Simulation summary

monoclinic ZrO2 in P21/c, C on O's site next to Hf on Zr's site, charge -1, spin 1/2, on the O site with 4 Zr at a mean 2.21 Å, about C1 symmetry, nucleus: Zr with 6 O at 2.05 to 2.31 Å and 1 C at 2.27 Å, 2.27 Å from the atom with the most spin
functional: hybrid DFT (HSE06)
remark: this charge is never the stable one
e²qQ/h (⁹¹Zr): -22.2 MHz
ηQ: 0.32
integrated spin magnetization in the atom's Voronoi volume: 0.094 electrons
s contribution to the site's PAW-sphere spin magnetisation: 0.017 electrons
local p-channel spin population (PAW-sphere projection): 0.010 electrons
d-orbital spin population in the atom's PAW sphere: 0.057 electrons

HfZrO4 in Pc, Y dopant on a Hf site adjacent to an Al dopant on a Zr site, polar orthorhombic phase, Hf and Zr in alternate (001) planes, charge -1, spin 1/2, about C1 symmetry, nucleus: Zr with 7 O at 2.02 to 2.40 Å, 2.4 Å from the atom with the most spin
functional: PBEsol on HSE06 geometries
remark: this charge is never the stable one
e²qQ/h (⁹¹Zr): -31.8 MHz
integrated spin magnetization in the atom's Voronoi volume: -0.009 electrons